YTa2NbO6 in Ama2
functional: DFT (r2SCAN)
incompressibility: 177 GPa

4H-carborundum
functional: G₀W₀@r2SCAN, with spin-orbit coupling where it matters, at 300 K
hole DOS effective mass (G0W0): 2.00 m_e

GaSiPN4 in R3
functional: hybrid DFT (HSE06)
calculated E_g: 5.69 eV

BaLaBiTe in P4/mmm
functional: DFT (r2SCAN)
volume per atom: 40.0 Å³/atom

ZrWO5 in Pmmn
functional: r2SCAN+U
volume per atom: 13.5 Å³/atom

RbPO3 in P-421c, temperature: 300
functional: DFT (r2SCAN)
maximum directional lattice thermal conductivity at 300 K from the Boltzmann transport equation with r2SCAN: 0.59 W m-1 K-1
κ_L (avg., isotopically pure, 300 K, r2SCAN-BTE): 0.55 W m-1 K-1
four-phonon (4ph) share of scattering among the phonons responsible for heat transport at 300 K from the Peierls–Boltzmann equation in r2SCAN: 26.0 %
phonon MFP at 50% of cumulative κ_L at 300 K from the Boltzmann transport equation with r2SCAN: 5.6 nm
a-axis lattice thermal conductivity at 300 K (r2SCAN, phonon BTE): 0.59 W m-1 K-1
component of the lattice thermal conductivity tensor along b at 300 K (DFT-r2SCAN, BTE): 0.59 W m-1 K-1

LaAuO2 in P2/c
functional: DFT (r2SCAN)
density: 8.36 g cm⁻³
energy relative to the most stable decomposition products: 101 meV per atom
E_coh: 5.59 eV atom⁻¹

Sc3BiN in Pm-3m
functional: DFT (PBEsol)
calculated E_g: 0.00 eV

ScGe2 (scandium digermanide) in Cmcm, (041) surface
functional: DFT (r2SCAN)
WF: 4.49 eV

AlGe2N4 in I-42d
functional: DFT (r2SCAN)
volume per atom: 11.4 Å³/atom

Cu2CdSiTeSe3 in Cm
functional: Boltzmann equation in r2SCAN
direction-averaged lattice contribution to the thermal conductivity at 300 K from Boltzmann transport theory at the r2SCAN level: 3.20 W m-1 K-1
smallest eigenvalue of the κ_L tensor at 300 K (r2SCAN-BTE): 2.90 W m-1 K-1
r2SCAN Boltzmann-transport lattice thermal conductivity anisotropy (highest/lowest direction) at 300 K: 1.17
average relative linewidth ⟨Γ/ω⟩ at 300 K from the r2SCAN phonon Boltzmann equation: 3.30 %
off-diagonal fraction κ_OD/κ_L at 300 K (BTE, r2SCAN): 4.00 %

Co3Be5B in P-62m
functional: DFT (r2SCAN)
density: 5.30 g cm⁻³
E_coh: 4.58 eV atom⁻¹
DOS at the Fermi level: 0.272 per eV per atom

Sc2C (discandium carbide) in P-3m1
functional: Meep, on r2SCAN
extinction ratio of the wire grid at 248 nm: 23.4 dB
wire-grid transmittance T at λ = 248 nm: 44 %

TaW2 in P4/mmm
functional: DFT (r2SCAN)
enthalpy of formation: -0.10 eV atom⁻¹

HfNb3S8 in P2/m, (001) surface
functional: r2SCAN+rVV10
WF: 5.72 eV

CsGaSb4 in Pnma, gap: G0W0, wavelength: 589, thickness: 30
functional: G₀W₀@r2SCAN
calculated G0W0 band gap to which the spectrum is shifted: 1.03 eV
calculated QP gap at the G0W0 level: 1.03 eV

Hg2Ni3TeO8 in P2/c
functional: r2SCAN+U
largest local moment: 1.68 μB
saturation magnetic polarisation J_s: 0.00 T
energy of the lowest non-ferromagnetic order relative to the ferromagnetic state: -4 meV per magnetic atom

Cs2Ag3 in P-3m1
functional: DFT (PBEsol)
volume per atom: 43.2 Å³/atom

NiCu3Zn2 in P4/mmm
functional: revTPSS
volume per atom: 11.6 Å³/atom

La3Ni3Si7 in Amm2, (110) surface, no spin
functional: DFT (r2SCAN)
surface energy σ: 1.35 J/m^2

TiV2AlC2 in P63/mmc
functional: DFT (r2SCAN)
enthalpy of formation: -0.73 eV atom⁻¹

BaPdP2O7 in C2/m
functional: G₀W₀@r2SCAN, before the exciton
calculated QP gap E_g (G₀W₀, no e–h interaction): 4.51 eV

ZnWSiN4 in I-4, temperature: 300
functional: Boltzmann equation in PET-MAD, on a structure that the potential relaxed and DFT didn't
relative coherence contribution to the lattice thermal conductivity at 300 K (BTE, machine-learned potential): 0.35 %
proportion of heat-carrying phonon scattering due to 4-phonon interactions at 300 K (Peierls-Boltzmann equation, machine-learning force field): 4.7 %
mean free path above which phonons carry half of the heat at 300 K (Boltzmann transport, machine-learned potential): 125.1 nm
a-axis lattice thermal conductivity at 300 K (BTE, machine-learned potential): 22.45 W m-1 K-1
MLIP-BTE κ_l ∥ b at 300 K: 22.45 W m-1 K-1
c-axis phonon thermal conductivity κ_ph at T = 300 K (Boltzmann transport equation, MLFF): 38.77 W m-1 K-1

SnTe (tin monotelluride) in P213
functional: HSEsol
net spin moment: 0.00 Bohr magnetons per atom

Cs2CdSnTe4 in C2/c
functional: r2SCAN+rVV10
shear modulus G: 6 GPa
tensile modulus: 15 GPa

Cs3Bi2NbV2O12 in Cc
functional: DFT (r2SCAN)
shear modulus G: 20 GPa
tensile modulus: 51 GPa

CdZnI4 in P-43n, (110) surface
functional: DFT (r2SCAN)
surface energy σ: 0.05 J/m^2

Ni2SiO4 (nickel(II) orthosilicate) in Fd-3m, temperature: 300
functional: Boltzmann equation in PET-OMat, on a structure that the potential relaxed and DFT didn't
mean ratio of phonon linewidth to phonon frequency at 300 K from the Boltzmann equation with MLIP force constants: 1.08 %
relative coherence contribution to the lattice thermal conductivity at 300 K (BTE, machine-learned potential): 1.89 %
proportion of heat-carrying phonon scattering due to 4-phonon interactions at 300 K (Peierls-Boltzmann equation, machine-learning force field): 3.4 %
mean free path above which phonons carry half of the heat at 300 K (Boltzmann transport, machine-learned potential): 92.4 nm

LiHoSe2 in R-3m, start: r²SCAN
functional: G₀W₀@r2SCAN
remark: 4f levels left out
lowest direct E_g^QP (G0W0 from r2SCAN): 4.28 eV
smallest vertical gap minus band gap by single-shot GW on r2SCAN orbitals: 1.25 eV

CoIr2S4 in Fd-3m, (311) surface
functional: r2SCAN+rVV10
ionization energy: 5.38 eV

Bi2OF4 in P-1, (1-20) surface
functional: r2SCAN+rVV10
surface energy σ: 0.47 J/m^2

YSc2Se3 in P-3m1
functional: DFT (r2SCAN)
calculated E_g: 0.00 eV